DFT results

an O vacancy with added N near the interface of amorphous Al2O3 on bixbyite In2O3(001) (2.4 Å into the bixbyite In2O3 from interface 1) was studied in HSE06 (remark: one site in one model; this method missed its lab check), where its isotropic part of the 14N hyperfine tensor at the atom with the largest spin, charge state +2 equals 32.4 MHz. Within HSE06, an O vacancy with 2 N in place of 2 O beside it near the interface of amorphous SiO2 on amorphous InGaZnO4 (model 2) (3.2 Å into the amorphous InGaZnO4 from interface 1) (remark: one site in one model; this method missed its lab check) is found to have an isotropic part of the 14N hyperfine tensor at the atom with the largest spin, charge state +1 of 30.5 MHz. Within HSE06, O-deficient site (V_O) with added N close to the a-Al2O3/a-InGa3Zn2O8 interface (0.4 Å into the amorphous Al2O3 from interface 2) (remark: one site in one model; this method missed its lab check) is found to have an isotropic part of the 14N hyperfine tensor at the atom with the largest spin, charge state +3 of 21.1 MHz. Within HSE06, an O vacancy decorated with NH near the interface of amorphous HfO2 on amorphous In2O3 (1.3 Å into the amorphous In2O3 from interface 1) (remark: one site in one model; this method missed its lab check) is found to have an isotropic part of the 14N hyperfine tensor at the atom with the largest spin, charge state +1 of 25.7 MHz. an O vacancy with added N near the interface of amorphous Al2O3 on amorphous In3GaZn2O8 (0.6 Å into the amorphous In3GaZn2O8 from interface 2) was studied in HSE06 (remark: one site in one model; this method missed its lab check), where its isotropic part of the 14N hyperfine tensor at the atom with the largest spin, charge state 0 equals 28.8 MHz. O-deficient site (V_O) with added N close to the a-Al2O3/a-InGaZnO4 interface (1.2 Å into the amorphous Al2O3 from interface 1) was studied in HSE06 (remark: one site in one model; this method missed its lab check), where its isotropic part of the 14N hyperfine tensor at the atom with the largest spin, charge state +2 equals 24.5 MHz. Within HSE06, an O vacancy with 2 N in place of 2 O beside it near the interface of amorphous HfO2 on amorphous InGa3Zn2O8 (0.7 Å into the amorphous InGa3Zn2O8 from interface 1) (remark: one site in one model; the defect moves or rebonds away from this site; this method missed its lab check) is found to have an isotropic part of the 14N hyperfine tensor at the atom with the largest spin, charge state +3 of 27.0 MHz. Within HSE06, a Si dangling bond (backed by three Si, a model of the Pb1 centre) with N in place of the Si near the interface of Si4O5N2 on (001)-oriented Si (1.1 Å into the Si from interface 2) (remark: one site in one model; this method missed its lab check) is found to have an isotropic part of the 14N hyperfine tensor at the atom with the largest spin, charge state +1 of 20.2 MHz. O-deficient site (V_O) with added N close to the a-HfO2/a-InGaZn4O7 interface (0.6 Å into the amorphous InGaZn4O7 from interface 1) was studied in HSE06 (remark: one site in one model; this method missed its lab check), where its isotropic part of the 14N hyperfine tensor at the atom with the largest spin, charge state 0 equals 27.4 MHz. an O vacancy with added N near the interface of monoclinic HfO2(001) on amorphous SiO2 (0.2 Å into the monoclinic HfO2 from interface 1) was studied in HSE06 (remark: one site in one model; this method missed its lab check), where its isotropic part of the 14N hyperfine tensor at the atom with the largest spin, charge state +2 equals 32.5 MHz. an N dangling bond (backed by two Si) near the interface of SiO2 on Si3N4 (model 2) (5.1 Å into the amorphous Si3N4 from interface 1) was studied in HSE06 (remark: one site in one model; this method missed its lab check), where its isotropic part of the 14N hyperfine tensor at the atom with the largest spin, charge state 0 equals 23.5 MHz. a C dangling bond (backed by three C, a C on a Si site of the top layer) with N in place of the C near the interface of SiO2 on the polar faces of 4H-SiC (model 4) (1.1 Å into the 4H-SiC from interface 1, the Si face, (0001), of 4H-SiC against SiO2) was studied in HSE06 (remark: one site in one model; this method missed its lab check), where its isotropic part of the 14N hyperfine tensor at the atom with the largest spin, charge state +1 equals 50.9 MHz. Within HSE06, O-deficient site (V_O) with added N close to the a-HfO2/a-In3GaZn2O8 interface (0.5 Å into the amorphous In3GaZn2O8 from interface 2) (remark: one site in one model; this method missed its lab check) is found to have an isotropic part of the 14N hyperfine tensor at the atom with the largest spin, charge state 0 of 28.4 MHz. O-deficient site (V_O) with added N close to the a-Al2O3/a-InGaZn4O7 interface (0.2 Å into the amorphous Al2O3 from interface 1) was studied in HSE06 (remark: one site in one model; this method missed its lab check), where its isotropic part of the 14N hyperfine tensor at the atom with the largest spin, charge state +3 equals 19.4 MHz.